Calculated properties

We ran r2SCAN on tetragonal Ba₄Hf₃O₁₀ in I4/mmm and found that its static dielectric constant κ is 31.4. We ran r2SCAN+rVV10 on orthorhombic AgMgGaTe₃ in C222₁ (temperature: 300) and found that its κL along c at 300 K (r2SCAN-BTE) is 2.03 W/mK. When hexagonal DyNiIn in P-62m (element: Ni) is calculated with r2SCAN, harmonic, the lowest zone-centre optical mode frequency calculated with r2SCAN (negative if imaginary) is 75 cm-1, the r2SCAN frequency of the highest-lying Γ phonon before the LO-TO correction is 200 cm-1, the lowest r2SCAN phonon frequency at zone-boundary points q = G/2 (negative if imaginary) is 45 cm-1, the frequency of the leading phonon instability in r²SCAN (negative, 0 if no mode is unstable) is 0 cm-1, the maximum phonon energy ħω_max (r²SCAN) is 214 cm-1 and the ⟨ωph⟩ (r2SCAN) is 117 cm-1. We ran HSE06, of the electrons alone, at long wavelengths on thorutite (thorium titanate) and found that its birefringence is 0.094 and its index of refraction (n) is 2.147. We ran r2SCAN+D4 on SiC2N6H12F6 in C2/m and found that its magnetic moment per atom is 0.00 μ_B/atom. We ran r2SCAN on VZn in P4/mmm and found that its theoretical density is 6.97 g/cm³, its ΔE vs. competing phases is -55 meV atom⁻¹, its cohesive energy is 3.20 eV atom⁻¹ and its N(EF) is 0.49 per eV per atom. When a (100)-oriented surface of cubic trimanganese silicide (Mn₃Si) in Pm-3n is calculated with r2SCAN, the E_surf is 1.72 J/m². When EuGd3S4 in Pmmm is calculated with HSE06, the calculated VBM–CBM gap is 0.00 eV. We ran TASK on tetragonal CaHo₂ZrN₄ in I-4m2 (remark: 4f levels left out) and found that its TASK-calculated energy separation between the lowest direct gap and the fundamental gap is 0.00 eV. We ran r2SCANh on orthorhombic CsTiVF₆ in Imma and found that its calculated VBM–CBM gap is 1.13 eV. We ran r2SCAN on orthorhombic Ca₃Ni₄Si₄ (107) in Immm (ISPIN = 1) and found that its vacuum work function is 3.74 eV. When rhombohedral Ca₄Se₃ in R-3m is calculated with r2SCAN, the magnetic moment per atom is 0.00 μ_B/atom. When La4Zn2O in I4/mmm is calculated with r2SCAN+rVV10, the bulk modulus B0 is 60 GPa. We ran r2SCAN+rVV10 on monoclinic CsSbS₂ (110) in P2₁/c and found that its E_surf is 0.24 J/m². When monoclinic Li₂ErCuBr₆ in C2 is calculated with r2SCAN+rVV10, the cell volume per atom is 25.5 Å3/atom. When orthorhombic strontium metaplumbate is calculated with r2SCAN, the energy of the next band above the CBM at the same k-point, relative to the CBM is 2.31 eV, the minimum splitting between the top two valence bands near the VBM is 0.00 eV, the hole effective mass in the lightest direction is 0.89 m_e, the hole effective mass in the heaviest direction is 1.80 m_e, the depth of the highest opposite-spin valence state below the valence band maximum is 0.00 eV and the separation ΔE between the top valence band and the next lower band at the hole band edge is 0.07 eV. We ran r2SCAN's bands fitted to HSE06's (with spin-orbit coupling) on ilmenite-type CuVO₃ in R-3 (temperature: 900, bands: hse06, carriers: holes, doping: 19) and found that its band gap used in the calculation (HSE06 with spin-orbit coupling) is 1.55 eV. We ran strained cells' stresses (r2SCAN) on monoclinic Cu₂CdGeTe₂S₂ in C2 and found that its longitudinal modulus M passed to AMSET is 96 GPa. When trigonal barium metaantimonate (BaSb₂O₆) in P-31m is calculated with PBE0, the formation energy from the elements is -1.94 eV atom⁻¹. We ran r2SCAN on Sc5SiSe5 in C2/m and found that its λep⟨(ħω)²⟩ in r²SCAN, including any correction for spin–orbit coupling is 113 meV², its Allen-Dynes logarithmic average frequency ωln (r2SCAN, any SOC correction included) is 22.3 meV and its Jd (clean limit) is 0.00 MA/cm². We ran HSEsol on rhombohedral LaGaTe₂ in R-3m and found that its static dielectric constant κ is 22.8. When MnAlSi in I4mm is calculated with Boltzmann equation in r2SCAN, the ratio of largest to smallest principal lattice thermal conductivity at 300 K from the phonon Boltzmann equation at the r²SCAN level is 1.16, the minimum over directions of the lattice thermal conductivity κl at 300 K from r2SCAN Boltzmann transport is 32.18 W/mK, the mode-averaged phonon linewidth normalized by frequency at 300 K with the r2SCAN meta-GGA is 0.5 % and the average lattice thermal conductivity at 300 K from the Boltzmann transport equation with r2SCAN is 35.64 W/mK. We ran r2SCAN on rhombohedral Li₈PdO₆ in R-3 and found that its formation energy from the elements is -1.77 eV atom⁻¹. We ran r2SCAN on monoclinic scandium monosilicate (Sc₂SiO₅) in P2₁/c and found that its shear modulus G is 71 GPa and its E is 179 GPa. We ran r2SCAN+rVV10 on tetragonal Cu₂ZnGeTe₄ in I-42m and found that its cell volume per atom is 26.8 Å3/atom. When delafossite copper aluminum dioxide in R-3m is calculated with harmonic phonons in HSE06 (as a correction to r2SCAN's), the HSE06 mean phonon frequency ⟨ω⟩ is 417.5 cm-1, the E_ZPE from HSE06 phonons is 77.6 meV atom⁻¹, the minimum phonon frequency over cell-doubling q-points from HSE06 (negative values denote imaginary frequencies) is 71 cm-1 and the phonon ω_max (HSE06) is 886 cm-1. We ran r2SCAN on orthorhombic Ba₃(CO₃)Cl₄ in Pnma and found that its bulk modulus B0 is 35 GPa. We ran r2SCANh on trigonal Ba₃Sc₂WO₉ in P-3m1 and found that its static dielectric constant κ is 31.3. When NaLuGeO4 in Pnma is calculated with r2SCAN0, the static dielectric constant κ is 7.7. We ran r2SCAN on orthorhombic Ba₂InGaO₅ in Imma and found that its magnetic moment per atom is 0.00 μ_B/atom. When the (211) surface of Ag4SbSe5 in I4/m is calculated with r2SCAN, the E_surf is 0.39 J/m². When Ca2YIr4Ge4 in I-42m is calculated with r2SCAN, the resistivity–mean free path product is 32.9 10⁻¹⁶ Ω m², the resistivity times electron mean free path along the axis where the product is smallest is 29.9 10⁻¹⁶ Ω m², the worst-axis ρλ product is 40.8 10⁻¹⁶ Ω m² and the degree of current spin polarization (negative when minority-spin dominated) is 0.00 %.